Formula	Functional	Remark	Result
Ir on Rh(110) in pseudomorphic registry	RPBE	the same calculation in r2SCAN+rVV10 missed its lab check on wetting	energy cost per film atom of growing monolayer 1 from strain-free bulk metal (negative when wetting is favoured) 0.31 eV; film growth energy per atom for monolayer 2, referenced to the relaxed bulk metal -0.10 eV; film growth energy per atom for monolayer 3, referenced to the relaxed bulk metal 0.07 eV; areal energy cost of depositing the first monolayer from the bulk metal (negative if favorable) 0.47 J/m²; energy released per atom on forming the first monolayer from free gas-phase atoms (positive if exothermic) 6.22 eV; energy cost per atom of placing the first monolayer in the second layer, with the substrate's top layer above it -0.38 eV
pseudomorphic Re on W(100)	rev-vdW-DF2	the same calculation in r2SCAN+rVV10 missed its lab check on wetting	energy cost per film atom of growing monolayer 1 from strain-free bulk metal (negative when wetting is favoured) -0.34 eV; film growth energy per atom for monolayer 2, referenced to the relaxed bulk metal 0.33 eV; film growth energy per atom for monolayer 3, referenced to the relaxed bulk metal 0.19 eV; areal energy cost of depositing the first monolayer from the bulk metal (negative if favorable) -0.54 J/m²; energy released per atom on forming the first monolayer from free gas-phase atoms (positive if exothermic) 8.42 eV; energy cost per atom of placing the first monolayer in the second layer, with the substrate's top layer above it 0.34 eV
pseudomorphic Co film on the bare Ti-terminated TiN(111) surface	RPBE	the same calculation in r2SCAN+rVV10 missed its lab check on wetting; the slab's magnetism may be an artefact	energy cost per film atom of growing monolayer 1 from strain-free bulk metal (negative when wetting is favoured) 0.07 eV; film growth energy per atom for monolayer 2, referenced to the relaxed bulk metal 0.52 eV; film growth energy per atom for monolayer 3, referenced to the relaxed bulk metal 0.44 eV; areal energy cost of depositing the first monolayer from the bulk metal (negative if favorable) 0.14 J/m²; energy released per atom on forming the first monolayer from free gas-phase atoms (positive if exothermic) 4.28 eV
Ag on Al(110) in pseudomorphic registry	rev-vdW-DF2	the same calculation in r2SCAN+rVV10 missed its lab check on wetting	energy cost per film atom of growing monolayer 1 from strain-free bulk metal (negative when wetting is favoured) -0.14 eV; film growth energy per atom for monolayer 2, referenced to the relaxed bulk metal 0.11 eV; film growth energy per atom for monolayer 3, referenced to the relaxed bulk metal 0.00 eV; areal energy cost of depositing the first monolayer from the bulk metal (negative if favorable) -0.19 J/m²; energy released per atom on forming the first monolayer from free gas-phase atoms (positive if exothermic) 2.91 eV; energy cost per atom of placing the first monolayer in the second layer, with the substrate's top layer above it 0.10 eV
pseudomorphic Nb on Rh(111)	PBEsol	the same calculation in r2SCAN+rVV10 missed its lab check on wetting	energy cost per film atom of growing monolayer 1 from strain-free bulk metal (negative when wetting is favoured) 0.07 eV; film growth energy per atom for monolayer 2, referenced to the relaxed bulk metal 0.25 eV; film growth energy per atom for monolayer 3, referenced to the relaxed bulk metal 0.46 eV; areal energy cost of depositing the first monolayer from the bulk metal (negative if favorable) 0.19 J/m²; energy cost per atom of placing the first monolayer in the second layer, with the substrate's top layer above it -0.80 eV
pseudomorphic Al on Ta(100)	RPBE	the same calculation in r2SCAN+rVV10 missed its lab check on wetting	energy cost per film atom of growing monolayer 1 from strain-free bulk metal (negative when wetting is favoured) -1.13 eV; film growth energy per atom for monolayer 2, referenced to the relaxed bulk metal 0.21 eV; film growth energy per atom for monolayer 3, referenced to the relaxed bulk metal -0.13 eV; areal energy cost of depositing the first monolayer from the bulk metal (negative if favorable) -1.63 J/m²; energy released per atom on forming the first monolayer from free gas-phase atoms (positive if exothermic) 4.29 eV; energy cost per atom of placing the first monolayer in the second layer, with the substrate's top layer above it 1.31 eV
Al grown pseudomorphically on TiN(111), with O filling all sites of the next N layer	rev-vdW-DF2	the same calculation in r2SCAN+rVV10 missed its lab check on wetting; an idealized termination	energy cost per film atom of growing monolayer 1 from strain-free bulk metal (negative when wetting is favoured) -0.20 eV; film growth energy per atom for monolayer 2, referenced to the relaxed bulk metal 0.24 eV; film growth energy per atom for monolayer 3, referenced to the relaxed bulk metal 0.00 eV; areal energy cost of depositing the first monolayer from the bulk metal (negative if favorable) -0.41 J/m²; energy released per atom on forming the first monolayer from free gas-phase atoms (positive if exothermic) 3.54 eV
Ag on Ta(110) in pseudomorphic registry	rev-vdW-DF2	the same calculation in r2SCAN+rVV10 missed its lab check on wetting	energy cost per film atom of growing monolayer 1 from strain-free bulk metal (negative when wetting is favoured) -0.42 eV; film growth energy per atom for monolayer 2, referenced to the relaxed bulk metal -0.11 eV; film growth energy per atom for monolayer 3, referenced to the relaxed bulk metal 0.06 eV; areal energy cost of depositing the first monolayer from the bulk metal (negative if favorable) -0.86 J/m²; energy released per atom on forming the first monolayer from free gas-phase atoms (positive if exothermic) 3.18 eV; energy cost per atom of placing the first monolayer in the second layer, with the substrate's top layer above it 1.32 eV
pseudomorphic Cu on Al(100)	r2SCAN+rVV10	this method missed its lab check on wetting	energy cost per film atom of growing monolayer 1 from strain-free bulk metal (negative when wetting is favoured) 0.10 eV; film growth energy per atom for monolayer 2, referenced to the relaxed bulk metal 0.17 eV; film growth energy per atom for monolayer 3, referenced to the relaxed bulk metal 0.02 eV; areal energy cost of depositing the first monolayer from the bulk metal (negative if favorable) 0.21 J/m²; energy released per atom on forming the first monolayer from free gas-phase atoms (positive if exothermic) 4.03 eV; energy cost per atom of placing the first monolayer in the second layer, with the substrate's top layer above it -0.36 eV
Ir on Cu(111) in pseudomorphic registry	PBEsol	the same calculation in r2SCAN+rVV10 missed its lab check on wetting	energy cost per film atom of growing monolayer 1 from strain-free bulk metal (negative when wetting is favoured) 0.49 eV; areal energy cost of depositing the first monolayer from the bulk metal (negative if favorable) 1.44 J/m²; energy released per atom on forming the first monolayer from free gas-phase atoms (positive if exothermic) 7.88 eV; energy cost per atom of placing the first monolayer in the second layer, with the substrate's top layer above it 0.08 eV
Os on Al(100) in pseudomorphic registry	PBEsol	the same calculation in r2SCAN+rVV10 missed its lab check on wetting	energy cost per film atom of growing monolayer 1 from strain-free bulk metal (negative when wetting is favoured) 1.40 eV; film growth energy per atom for monolayer 2, referenced to the relaxed bulk metal -0.08 eV; film growth energy per atom for monolayer 3, referenced to the relaxed bulk metal 0.51 eV; areal energy cost of depositing the first monolayer from the bulk metal (negative if favorable) 2.78 J/m²; energy released per atom on forming the first monolayer from free gas-phase atoms (positive if exothermic) 8.06 eV; energy cost per atom of placing the first monolayer in the second layer, with the substrate's top layer above it -1.87 eV
pseudomorphic Pt on Ti(0001)	RPBE	the same calculation in r2SCAN+rVV10 missed its lab check on wetting; the slab's magnetism may be an artefact	energy cost per film atom of growing monolayer 1 from strain-free bulk metal (negative when wetting is favoured) -1.50 eV; film growth energy per atom for monolayer 2, referenced to the relaxed bulk metal 0.39 eV; film growth energy per atom for monolayer 3, referenced to the relaxed bulk metal 0.26 eV; areal energy cost of depositing the first monolayer from the bulk metal (negative if favorable) -3.15 J/m²; energy released per atom on forming the first monolayer from free gas-phase atoms (positive if exothermic) 6.33 eV; energy cost per atom of placing the first monolayer in the second layer, with the substrate's top layer above it 0.42 eV
Ni on Ru(0001) in pseudomorphic registry	rev-vdW-DF2	the same calculation in r2SCAN+rVV10 missed its lab check on wetting	energy cost per film atom of growing monolayer 1 from strain-free bulk metal (negative when wetting is favoured) -0.09 eV; film growth energy per atom for monolayer 2, referenced to the relaxed bulk metal 0.20 eV; film growth energy per atom for monolayer 3, referenced to the relaxed bulk metal 0.19 eV; areal energy cost of depositing the first monolayer from the bulk metal (negative if favorable) -0.22 J/m²; energy cost per atom of placing the first monolayer in the second layer, with the substrate's top layer above it 0.56 eV
pseudomorphic Rh on monolayer WS2	r2SCAN+rVV10	this method missed its lab check on wetting	energy cost per film atom of growing monolayer 1 from strain-free bulk metal (negative when wetting is favoured) 2.04 eV; film growth energy per atom for monolayer 2, referenced to the relaxed bulk metal 0.69 eV; film growth energy per atom for monolayer 3, referenced to the relaxed bulk metal 0.62 eV; areal energy cost of depositing the first monolayer from the bulk metal (negative if favorable) 3.75 J/m²; energy released per atom on forming the first monolayer from free gas-phase atoms (positive if exothermic) 3.75 eV
pseudomorphic Pd on Rh(100)	PBEsol	the same calculation in r2SCAN+rVV10 missed its lab check on wetting	energy cost per film atom of growing monolayer 1 from strain-free bulk metal (negative when wetting is favoured) -0.36 eV; film growth energy per atom for monolayer 2, referenced to the relaxed bulk metal 0.00 eV; film growth energy per atom for monolayer 3, referenced to the relaxed bulk metal 0.04 eV; areal energy cost of depositing the first monolayer from the bulk metal (negative if favorable) -0.81 J/m²; energy released per atom on forming the first monolayer from free gas-phase atoms (positive if exothermic) 4.80 eV; energy cost per atom of placing the first monolayer in the second layer, with the substrate's top layer above it 0.62 eV
pseudomorphic W on Al(100)	rev-vdW-DF2	the same calculation in r2SCAN+rVV10 missed its lab check on wetting	energy cost per film atom of growing monolayer 1 from strain-free bulk metal (negative when wetting is favoured) 1.58 eV; film growth energy per atom for monolayer 2, referenced to the relaxed bulk metal 0.56 eV; film growth energy per atom for monolayer 3, referenced to the relaxed bulk metal 0.46 eV; areal energy cost of depositing the first monolayer from the bulk metal (negative if favorable) 3.09 J/m²; energy released per atom on forming the first monolayer from free gas-phase atoms (positive if exothermic) 7.16 eV; energy cost per atom of placing the first monolayer in the second layer, with the substrate's top layer above it -1.03 eV
Au on Pt(111) in pseudomorphic registry	rev-vdW-DF2	the same calculation in r2SCAN+rVV10 missed its lab check on wetting	energy cost per film atom of growing monolayer 1 from strain-free bulk metal (negative when wetting is favoured) -0.28 eV; film growth energy per atom for monolayer 2, referenced to the relaxed bulk metal -0.03 eV; film growth energy per atom for monolayer 3, referenced to the relaxed bulk metal 0.04 eV; areal energy cost of depositing the first monolayer from the bulk metal (negative if favorable) -0.67 J/m²; energy released per atom on forming the first monolayer from free gas-phase atoms (positive if exothermic) 3.65 eV; energy cost per atom of placing the first monolayer in the second layer, with the substrate's top layer above it 0.30 eV
pseudomorphic Fe overlayer on clean TiC(100)	r2SCAN+rVV10	this method missed its lab check on wetting	energy cost per film atom of growing monolayer 1 from strain-free bulk metal (negative when wetting is favoured) 0.97 eV; film growth energy per atom for monolayer 2, referenced to the relaxed bulk metal -0.37 eV; film growth energy per atom for monolayer 3, referenced to the relaxed bulk metal 0.21 eV; areal energy cost of depositing the first monolayer from the bulk metal (negative if favorable) 1.67 J/m²; energy released per atom on forming the first monolayer from free gas-phase atoms (positive if exothermic) 3.91 eV
Os on Mo(100) in pseudomorphic registry	PBEsol	the same calculation in r2SCAN+rVV10 missed its lab check on wetting	energy cost per film atom of growing monolayer 1 from strain-free bulk metal (negative when wetting is favoured) 0.09 eV; film growth energy per atom for monolayer 2, referenced to the relaxed bulk metal 1.16 eV; film growth energy per atom for monolayer 3, referenced to the relaxed bulk metal 0.89 eV; areal energy cost of depositing the first monolayer from the bulk metal (negative if favorable) 0.15 J/m²; energy released per atom on forming the first monolayer from free gas-phase atoms (positive if exothermic) 9.37 eV; energy cost per atom of placing the first monolayer in the second layer, with the substrate's top layer above it 0.36 eV
W on Mg(0001) in pseudomorphic registry	r2SCAN+rVV10	this method missed its lab check on wetting	energy cost per film atom of growing monolayer 1 from strain-free bulk metal (negative when wetting is favoured) 3.34 eV; film growth energy per atom for monolayer 2, referenced to the relaxed bulk metal -0.50 eV; film growth energy per atom for monolayer 3, referenced to the relaxed bulk metal 1.24 eV; areal energy cost of depositing the first monolayer from the bulk metal (negative if favorable) 6.13 J/m²; energy released per atom on forming the first monolayer from free gas-phase atoms (positive if exothermic) 5.01 eV; energy cost per atom of placing the first monolayer in the second layer, with the substrate's top layer above it -1.19 eV
pseudomorphic Os on Pt(111)	PBEsol	the same calculation in r2SCAN+rVV10 missed its lab check on wetting	energy cost per film atom of growing monolayer 1 from strain-free bulk metal (negative when wetting is favoured) 0.92 eV; film growth energy per atom for monolayer 2, referenced to the relaxed bulk metal -0.24 eV; film growth energy per atom for monolayer 3, referenced to the relaxed bulk metal -0.01 eV; areal energy cost of depositing the first monolayer from the bulk metal (negative if favorable) 2.22 J/m²; energy released per atom on forming the first monolayer from free gas-phase atoms (positive if exothermic) 8.54 eV; energy cost per atom of placing the first monolayer in the second layer, with the substrate's top layer above it -0.68 eV
Re on Nb(100) in pseudomorphic registry	PBEsol	the same calculation in r2SCAN+rVV10 missed its lab check on wetting	energy cost per film atom of growing monolayer 1 from strain-free bulk metal (negative when wetting is favoured) 0.49 eV; film growth energy per atom for monolayer 2, referenced to the relaxed bulk metal 0.33 eV; film growth energy per atom for monolayer 3, referenced to the relaxed bulk metal 0.19 eV; areal energy cost of depositing the first monolayer from the bulk metal (negative if favorable) 0.73 J/m²; energy released per atom on forming the first monolayer from free gas-phase atoms (positive if exothermic) 8.30 eV; energy cost per atom of placing the first monolayer in the second layer, with the substrate's top layer above it -0.80 eV
pseudomorphic V overlayer on clean MgO(100)	rev-vdW-DF2	the same calculation in r2SCAN+rVV10 missed its lab check on wetting	energy cost per film atom of growing monolayer 1 from strain-free bulk metal (negative when wetting is favoured) 2.38 eV; areal energy cost of depositing the first monolayer from the bulk metal (negative if favorable) 4.32 J/m²
Au on Pd(111) in pseudomorphic registry	r2SCAN+rVV10	this method missed its lab check on wetting; the program warned about an electronic state; the slab's magnetism may be an artefact	energy cost per film atom of growing monolayer 1 from strain-free bulk metal (negative when wetting is favoured) -0.33 eV; film growth energy per atom for monolayer 2, referenced to the relaxed bulk metal -0.01 eV; film growth energy per atom for monolayer 3, referenced to the relaxed bulk metal 0.08 eV; areal energy cost of depositing the first monolayer from the bulk metal (negative if favorable) -0.82 J/m²; energy released per atom on forming the first monolayer from free gas-phase atoms (positive if exothermic) 4.15 eV; energy cost per atom of placing the first monolayer in the second layer, with the substrate's top layer above it 0.26 eV